At the PBEsol level, MgNi₃O₄ (No. 166) (-1.2% (112̄0) biaxial strain) shows an out-of-plane strain normal to (112̄0) of 1.100 %.

According to PBE, AuCuSnBi (No. 156) (-1% (112̄0) biaxial strain) has an out-of-plane strain normal to (112̄0) of 1.261 %.

At the PBE level, HfZr₅N₆ (No. 187) (+1.2% (112̄0) biaxial strain) shows an out-of-plane strain normal to (112̄0) of -0.619 %.

According to PBEsol, Zr₃CN₂ (No. 164) (-1.5% (112̄0) biaxial strain) has an out-of-plane strain normal to (112̄0) of 0.972 %.

At the r2SCAN level, anti-La2O3-type Mg₃Sb₂ (-0.5% (112̄0) biaxial strain) shows an out-of-plane strain normal to (112̄0) of 0.389 %.

According to PBEsol, Mo₃InTe₃ (No. 176) (+0.5% (112̄0) biaxial strain) has an out-of-plane strain normal to (112̄0) of -0.466 %.

At the PBE level, AgInTe2 (R3m) (-0.8% biaxial strain in the (11-20) plane) shows an out-of-plane strain normal to (112̄0) of 0.848 %.

At the PBE level, ScCo₃B₂ (No. 191) (-1.5% (112̄0) biaxial strain) shows an out-of-plane strain normal to (112̄0) of 1.074 %.

At the PBE level, Zr₁₀Al₆O (No. 162) (-3.6% (112̄0) biaxial strain) shows an out-of-plane strain normal to (112̄0) of 2.804 %.

According to PBEsol, MgZn₃O₄ (No. 156) (+2.4% (112̄0) biaxial strain) has an out-of-plane strain normal to (112̄0) of -2.435 %.

According to r2SCAN, Cu₂CdSnO₄ (No. 164) (+1.6% (112̄0) biaxial strain) has an out-of-plane strain normal to (112̄0) of -1.812 %.

According to PBEsol, InGaPAs (No. 156) (+1% (112̄0) biaxial strain) has an out-of-plane strain normal to (112̄0) of -0.636 %.

According to PBE, AgPd (No. 156) (-2.4% (112̄0) biaxial strain) has an out-of-plane strain normal to (112̄0) of 3.158 %.

At the PBE level, CoZnTe₂ (No. 156) (+0.75% (112̄0) biaxial strain) shows an out-of-plane strain normal to (112̄0) of -0.689 %.

According to PBE, Ga₂AlP₃ (No. 156) (+0.5% (112̄0) biaxial strain) has an out-of-plane strain normal to (112̄0) of -0.263 %.

According to PBE, CdHgZn₂Se₄ (No. 156) (+1% (112̄0) biaxial strain) has an out-of-plane strain normal to (112̄0) of -0.932 %.

At the PBEsol level, ScYAl₂O₆ (No. 164) (+0.8% (112̄0) biaxial strain) shows an out-of-plane strain normal to (112̄0) of -0.761 %.

At the r2SCAN level, HfW₂MoN₄ (No. 164) (+1.2% (112̄0) biaxial strain) shows an out-of-plane strain normal to (112̄0) of -0.850 %.

At the PBE level, LuGaO₃ (No. 194) (-0.8% (112̄0) biaxial strain) shows an out-of-plane strain normal to (112̄0) of 0.803 %.

According to PBEsol, SnSi4C5 (R3m) (+3.6% biaxial strain in the (11-20) plane) has an out-of-plane strain normal to (112̄0) of -1.089 %.

At the PBEsol level, MoRe₆Co (No. 187) (+2% (112̄0) biaxial strain) shows an out-of-plane strain normal to (112̄0) of -1.667 %.

At the LDA level, YZn₃PAs₂ (No. 187) (+1.5% (112̄0) biaxial strain) shows an out-of-plane strain normal to (112̄0) of -1.329 %.

According to r2SCAN, WMoPt₃Al₇ (No. 149) (-4.5% (112̄0) biaxial strain) has an out-of-plane strain normal to (112̄0) of 5.290 %.

According to PBEsol, Zn4S3Se (P3m1) (+1.5% biaxial strain in the (11-20) plane) has an out-of-plane strain normal to (112̄0) of -1.190 %.